Simulation summary

HSE06 on r2SCAN+rVV10 geometries run on wz-AlN:Ca,Hf with 4.17% Ca and 4.17% Hf as percentages of all cation sites, stress-free, one quasi-random Al44Ca2Hf2N48 cell, lowest unconstrained path found for polarization reversal in 48 formula units (remark: not checked against measurements) finished: transition-state energy for polarization switching, relative to the initial polar state = 76.5 meV per formula unit
LDA run on polar o-ZrO2 with 6.25% of the cations replaced by Gd and 1.56% of the O sites left vacant as compensation, (001) film at +3% biaxial strain, one quasi-random Zr30Gd2O63 cell, uniform polarization reversal with the polar and spacer layers swapping roles (remark: not checked against measurements) finished: transition-state energy for polarization switching, relative to the initial polar state = 11.1 meV per formula unit, ΔE between final and initial polarization states, E_final − E_initial, with dopants kept on their original sites = -3.3 meV per formula unit, spontaneous polarization P_s (half the switched charge along c) = 41.5 μC/cm²
HSE06 on r2SCAN+rVV10 geometries run on w-AlN:Y with Y at 16.7% of cation sites, (0001) film at -2% biaxial strain, one quasi-random Al40Y8N48 cell, lowest unconstrained path found for polarization reversal in 48 formula units (remark: not checked against measurements) finished: transition-state energy for polarization switching, relative to the initial polar state = 60.4 meV per formula unit
GGA-PBEsol run on polar orthorhombic (Pca21) Hf0.5Zr0.5O2 with Sc on 6.25% of the cation sites and compensating vacancies on 1.56% of the O sites, (111) film at -2% biaxial strain, one quasi-random Hf15Zr15Sc2O63 cell, lowest unconstrained path found for polarization reversal in 32 formula units (remark: not checked against measurements) finished: transition-state energy for polarization switching, relative to the initial polar state = 25.9 meV per formula unit
LDA run on orthorhombic Pca2₁ HfO2 with Zr on 50% of cation sites, the dopants ordered in consecutive neighbouring cation planes perpendicular to the polar phase's a axis, stress-free, Hf16Zr16O64 cell, uniform polarization reversal with oxygen crossing the cation planes, through Pbcm (remark: not checked against measurements) finished: transition-state energy for polarization switching, relative to the initial polar state = 148.2 meV per formula unit, ΔE between final and initial polarization states, E_final − E_initial, with dopants kept on their original sites = 0.0 meV per formula unit, spontaneous polarization P_s (half the switched charge along c) = 66.6 μC/cm²
r²SCAN run on wz-ZnO:Li,In with 4.17% Li and 4.17% In as percentages of all cation sites, stress-free, one quasi-random Zn44Li2In2O48 cell, uniform polarization reversal through the layered hexagonal structure (remark: not checked against measurements) finished: transition-state energy for polarization switching, relative to the initial polar state = 98.7 meV per formula unit, ΔE between final and initial polarization states, E_final − E_initial, with dopants kept on their original sites = 0.6 meV per formula unit, spontaneous polarization P_s (half the switched charge along c) = 83.5 μC/cm²
r²SCAN run on wz-GaN:Zn,Si with 16.7% Zn and 16.7% Si as percentages of all cation sites, stress-free, one quasi-random Ga32Zn8Si8N48 cell, lowest unconstrained path found for polarization reversal in 48 formula units (remark: not checked against measurements) finished: transition-state energy for polarization switching, relative to the initial polar state = 108.5 meV per formula unit
r²SCAN run on Ce-alloyed polar Pca2₁ ZrO2 with Ce on 6.25% of cation sites, (001) film at +1% biaxial strain, one quasi-random Zr30Ce2O64 cell, uniform polarization reversal through the tetragonal structure (remark: not checked against measurements) finished: transition-state energy for polarization switching, relative to the initial polar state = 33.6 meV per formula unit, ΔE between final and initial polarization states, E_final − E_initial, with dopants kept on their original sites = 2.6 meV per formula unit, spontaneous polarization P_s (half the switched charge along c) = 44.7 μC/cm²
r²SCAN run on w-AlN:Y with Y at 25% of cation sites, stress-free, one quasi-random Al36Y12N48 cell, uniform polarization reversal through the layered hexagonal structure (remark: not checked against measurements) finished: transition-state energy for polarization switching, relative to the initial polar state = 241.8 meV per formula unit, ΔE between final and initial polarization states, E_final − E_initial, with dopants kept on their original sites = 10.8 meV per formula unit
r2SCAN+rVV10 run on wz-GaN:Ca,Si with 16.7% Ca and 16.7% Si as percentages of all cation sites, stress-free, one quasi-random Ga32Ca8Si8N48 cell, lowest unconstrained path found for polarization reversal in 48 formula units (remark: not checked against measurements) finished: transition-state energy for polarization switching, relative to the initial polar state = 87.4 meV per formula unit
HSE06 on r2SCAN+rVV10 geometries run on w-Al0.83Sc0.17N:Gd with Gd at 12.5% of cation sites, stress-free, one quasi-random Al34Sc8Gd6N48 cell, lowest unconstrained path found for polarization reversal in 48 formula units (remark: not checked against measurements) finished: transition-state energy for polarization switching, relative to the initial polar state = 36.9 meV per formula unit
LDA run on w-Al0.83Sc0.17N:Ga with Ga at 8.33% of cation sites, stress-free, one quasi-random Al36Sc8Ga4N48 cell, uniform polarization reversal through the layered hexagonal structure (remark: not checked against measurements) finished: transition-state energy for polarization switching, relative to the initial polar state = 135.8 meV per formula unit, ΔE between final and initial polarization states, E_final − E_initial, with dopants kept on their original sites = 1.3 meV per formula unit
r2SCAN+rVV10 run on polar orthorhombic (Pca2_1) ZrO2, Si on 6.25% of cation sites, uncompensated O vacancies on 1.56% of O sites, stress-free, one quasi-random Zr30Si2O63 cell, uniform polarization reversal through the tetragonal structure (remark: not checked against measurements; the path passes a structure below both polar states) finished: transition-state energy for polarization switching, relative to the initial polar state = 22.3 meV per formula unit
r2SCAN+rVV10 run on wurtzite AlN with substitutional Zn on 12.5% of cations, charge-compensated by N vacancies on 4.17% of the N sublattice, stress-free, one quasi-random Al42Zn6N46 cell, uniform polarization reversal through the layered hexagonal structure (remark: not checked against measurements) finished: transition-state energy for polarization switching, relative to the initial polar state = 204.8 meV per formula unit, ΔE between final and initial polarization states, E_final − E_initial, with dopants kept on their original sites = 21.2 meV per formula unit
LDA run on polar orthorhombic (Pca2_1) Hf0.5Zr0.5O2, Ge on 6.25% of cation sites, uncompensated O vacancies on 3.12% of O sites, stress-free, one quasi-random Hf15Zr15Ge2O62 cell, uniform polarization reversal with oxygen crossing the cation planes, through Pbcm (remark: not checked against measurements) finished: transition-state energy for polarization switching, relative to the initial polar state = 135.4 meV per formula unit, ΔE between final and initial polarization states, E_final − E_initial, with dopants kept on their original sites = 0.3 meV per formula unit, spontaneous polarization P_s (half the switched charge along c) = 70.1 μC/cm²
r2SCAN+rVV10 run on wurtzite AlN with Sc on 27.1% of the cation sites, stress-free, one quasi-random Al35Sc13N48 cell, uniform polarization reversal through the layered hexagonal structure (remark: not checked against measurements) finished: transition-state energy for polarization switching, relative to the initial polar state = 107.3 meV per formula unit, ΔE between final and initial polarization states, E_final − E_initial, with dopants kept on their original sites = 3.0 meV per formula unit
HSE06 on r2SCAN+rVV10 geometries run on HfO2:(In,Ta) in the polar Pca2₁ phase, on 12.5% and 12.5% of cation sites respectively, stress-free, one quasi-random Hf24In4Ta4O64 cell, uniform polarization reversal through the tetragonal structure (remark: not checked against measurements; the tetragonal structure is no minimum here, so the path may pass by others) finished: transition-state energy for polarization switching, relative to the initial polar state = 70.1 meV per formula unit
r2SCAN+rVV10 run on wurtzite GaN with Ca on 8.33% of the cation sites and Hf on 8.33% of the cation sites, stress-free, one quasi-random Ga40Ca4Hf4N48 cell, uniform polarization reversal through the layered hexagonal structure (remark: not checked against measurements) finished: transition-state energy for polarization switching, relative to the initial polar state = 341.0 meV per formula unit, ΔE between final and initial polarization states, E_final − E_initial, with dopants kept on their original sites = 13.5 meV per formula unit, spontaneous polarization P_s (half the switched charge along c) = 123.5 μC/cm²
LDA run on Hf0.5Zr0.5O2:(Gd,Nb) in the polar Pca2₁ phase, on 12.5% and 12.5% of cation sites respectively, stress-free, one quasi-random Hf12Zr12Gd4Nb4O64 cell, uniform polarization reversal with oxygen crossing the cation planes, through Pbcm (remark: not checked against measurements) finished: transition-state energy for polarization switching, relative to the initial polar state = 120.8 meV per formula unit, ΔE between final and initial polarization states, E_final − E_initial, with dopants kept on their original sites = 0.7 meV per formula unit, spontaneous polarization P_s (half the switched charge along c) = 66.0 μC/cm²
r2SCAN+rVV10 run on polar o-ZrO2 with 12.5% of the cations replaced by Cr and 3.12% of the O sites left vacant as compensation, stress-free, one quasi-random Zr28Cr4O62 cell, uniform polarization reversal through the tetragonal structure (remark: not checked against measurements; the tetragonal structure is distorted) finished: transition-state energy for polarization switching, relative to the initial polar state = 82.0 meV per formula unit, ΔE between final and initial polarization states, E_final − E_initial, with dopants kept on their original sites = 38.2 meV per formula unit, spontaneous polarization P_s (half the switched charge along c) = 38.3 μC/cm²
r2SCAN+rVV10 run on Hf0.5Zr0.5O2:(Sc,Ta) in the polar Pca2₁ phase, on 3.12% and 3.12% of cation sites respectively, stress-free, one quasi-random Hf15Zr15ScTaO64 cell, uniform polarization reversal with the polar and spacer layers swapping roles (remark: not checked against measurements; another path to the same state is lower) finished: transition-state energy for polarization switching, relative to the initial polar state = 90.9 meV per formula unit
r²SCAN run on wz-AlN:Ca,Si with 4.17% Ca and 4.17% Si as percentages of all cation sites, stress-free, one quasi-random Al44Ca2Si2N48 cell, lowest unconstrained path found for polarization reversal in 48 formula units (remark: not checked against measurements) finished: transition-state energy for polarization switching, relative to the initial polar state = 84.8 meV per formula unit
GGA-PBEsol run on polar orthorhombic (Pca21) ZrO2 with Ba on 3.12% of the cation sites and compensating vacancies on 1.56% of the O sites, (111) film at +2% biaxial strain, one quasi-random Zr31BaO63 cell, uniform polarization reversal with oxygen crossing the cation planes, through Pbcm (remark: not checked against measurements) finished: transition-state energy for polarization switching, relative to the initial polar state = 140.4 meV per formula unit, ΔE between final and initial polarization states, E_final − E_initial, with dopants kept on their original sites = 1.7 meV per formula unit, spontaneous polarization P_s (half the switched charge along c) = 67.7 μC/cm²
r2SCAN+rVV10 run on Si-doped o-ZrO2 (Pca2₁) at 6.25% of the cation sites, with the dopants layered in successive adjacent cation planes perpendicular to b, stress-free, Zr30Si2O64 cell, uniform polarization reversal with oxygen crossing the cation planes, through Pbcm (remark: not checked against measurements) finished: transition-state energy for polarization switching, relative to the initial polar state = 184.3 meV per formula unit, ΔE between final and initial polarization states, E_final − E_initial, with dopants kept on their original sites = 0.0 meV per formula unit, spontaneous polarization P_s (half the switched charge along c) = 80.3 μC/cm²